First-principles data

1. K2Zr(BO3)2 (No. 166): diffusion Monte Carlo on cohesion (with LDA's fixed nodes, against r²SCAN) ΔE_coh (DMC − DFT) 0.02 eV/atom